DFT results

## Cu2HgSiS4 (#121)
DFT (LDA) results
lowest zone-center optical phonon frequency (negative if imaginary): 45.92 cm-1

## Na2InGaSe4 (#82)
PET-OMAD-S (machine-learned potential) results
lowest zone-center optical phonon frequency (negative if imaginary): 44.99 cm-1

## Mg3Pb4S7 (#166)
DFT-PBEsol results
lowest zone-center optical phonon frequency (negative if imaginary): 32.18 cm-1

## TaIrSi (#216)
DFT-r2SCAN results
lowest zone-center optical phonon frequency (negative if imaginary): 200.9 cm-1
Tr(κL)/3 at 300 K: 49.96 W/m-K
directionally averaged lattice thermal conductivity at 300 K without isotope scattering: 50.46 W/m-K

## SrZn2O3 (Cmmm)
DFT-PBEsol results
lowest zone-center optical phonon frequency (negative if imaginary): -118.0 cm-1

## CoIrGe2Si2 (#166)
DFT-PBEsol results
lowest zone-center optical phonon frequency (negative if imaginary): 87.92 cm-1

## BeZnS2 (#115)
PET-OMat-S (machine-learned potential) results
lowest zone-center optical phonon frequency (negative if imaginary): 145.5 cm-1
Tr(κL)/3 at 300 K: 24.95 W/m-K
lattice thermal conductivity perpendicular to the c axis at 300 K: 28.21 W/m-K
c-axis phonon thermal conductivity κph at T = 300 K: 18.44 W/m-K
directionally averaged lattice thermal conductivity at 300 K without isotope scattering: 27.35 W/m-K

## SrPtAuZn (#160)
MACE-MPA-0 (machine-learned potential) results
lowest zone-center optical phonon frequency (negative if imaginary): 74.42 cm-1

## magnesium scandium selenide (MgSc2Se4) (#166)
rVV10 results
lowest zone-center optical phonon frequency (negative if imaginary): 24.58 cm-1

## NaLi2LaP2 (#164)
PET-OMat-S (machine-learned potential) results
lowest zone-center optical phonon frequency (negative if imaginary): 108.8 cm-1
Tr(κL)/3 at 300 K: 2.069 W/m-K
lattice thermal conductivity perpendicular to the c axis at 300 K: 2.513 W/m-K
c-axis phonon thermal conductivity κph at T = 300 K: 1.181 W/m-K
directionally averaged lattice thermal conductivity at 300 K without isotope scattering: 2.077 W/m-K

## MgGeN2 (P63/mmc), on the lattice of FeGeN2
DFT-r2SCAN results
lowest zone-center optical phonon frequency (negative if imaginary): 20.74 cm-1

## CuYCl4 (#82)
DFT-PBEsol results
remark: doubtful: it relaxed to a cell whose proportions differ from the given one's by over 8%
lowest zone-center optical phonon frequency (negative if imaginary): 50.32 cm-1
relative permittivity εr (electronic contribution, averaged over directions): 3.394
isotropically averaged refractive index n(λ → ∞): 1.842

## full-Heusler MnFe2Si, [001] axis strained uniaxially by -0.75%
PET-OMat-S (machine-learned potential) results
lowest zone-center optical phonon frequency (negative if imaginary): 269.6 cm-1

## RuRh4Al5 (#123)
DFT-HSE06 results
lowest zone-center optical phonon frequency (negative if imaginary): 80.73 cm-1

## Ag3CuIn2 (#6), under +0.75% shear between [001] and [010]
DFT-r2SCAN results
lowest zone-center optical phonon frequency (negative if imaginary): 56.04 cm-1

## NaRuF6 (#148), biaxial ε∥ = +0.5%, (0001) plane
PET-OMat-S (machine-learned potential) results
remark: doubtful: it relaxed to a cell whose proportions differ from the given one's by over 8%
lowest zone-center optical phonon frequency (negative if imaginary): 45.63 cm-1

## NbVCu8 (Cmmm)
DFT-r2SCAN results
lowest zone-center optical phonon frequency (negative if imaginary): 108.0 cm-1

## NaLiZnTe2 (P3m1)
DFT-PBEsol results
lowest zone-center optical phonon frequency (negative if imaginary): 51.49 cm-1

## boron nitride (BN) (#216), uniaxial strain ∥ [001]: +3.6%, transverse dimensions constant
PBEsol+D3 results
lowest zone-center optical phonon frequency (negative if imaginary): 1027 cm-1

## SrNa2SiS3Se (#1), in the SrAg2SiS3Se lattice
DFT-r2SCAN results
lowest zone-center optical phonon frequency (negative if imaginary): 22.44 cm-1

## ZrTaTi2Ge2 (#99)
DFT-PBEsol results
lowest zone-center optical phonon frequency (negative if imaginary): 103.0 cm-1

## InGa3Sb3As (#25)
DFT-PBEsol results
lowest zone-center optical phonon frequency (negative if imaginary): 37.93 cm-1

## In4GaAs5 (#82)
PET-MAD-S 1.6 (machine-learned potential) results
lowest zone-center optical phonon frequency (negative if imaginary): 65.02 cm-1

## KSrCO3F (#187)
DFT-PBEsol results
lowest zone-center optical phonon frequency (negative if imaginary): 60.14 cm-1

## Sn3Si7 (#119), pressure: 0.5 GPa
DFT-PBEsol results
lowest zone-center optical phonon frequency (negative if imaginary): 28.10 cm-1

## Nb6Cr (#12)
SevenNet-l3i5 (machine-learned potential) results
lowest zone-center optical phonon frequency (negative if imaginary): 84.01 cm-1

## CaAuAs (#186)
DFT-PBEsol results
lowest zone-center optical phonon frequency (negative if imaginary): 49.98 cm-1

## LaRu2BGe2 (#123)
PET-OMAD-S (machine-learned potential) results
lowest zone-center optical phonon frequency (negative if imaginary): -97.22 cm-1

## Sc3As2S (Immm), at 20 GPa
HISS results
lowest zone-center optical phonon frequency (negative if imaginary): 121.9 cm-1

## ScZrIn (#194)
DFT-HSE06 results
lowest zone-center optical phonon frequency (negative if imaginary): -111.2 cm-1

## MoPt2 (Immm), -1.6% biaxial strain in the (100) plane
DFT-PBEsol results
lowest zone-center optical phonon frequency (negative if imaginary): 116.9 cm-1

## La2AsTe (#166), biaxial ε∥ = +1%, (11-20) plane
DFT-HSE06 results
lowest zone-center optical phonon frequency (negative if imaginary): 94.51 cm-1